Lu2S3 (space group Pnma, No. 62) by HSE06+D3(BJ) => wavenumber of the lowest-lying optical phonon at the Brillouin zone centre (negative if imaginary) 51.32 cm⁻¹
HfAgPtZn (space group I-4m2) by LDA => formation energy from the elements -0.5 eV/atom
ZrSnPtS6 (space group P3m1, No. 156) by rVV10 => calculated E_gap 0.5 eV
In3Al2GaSb6 (space group C2/m, No. 12) by HISS => calculated E_gap 0.0 eV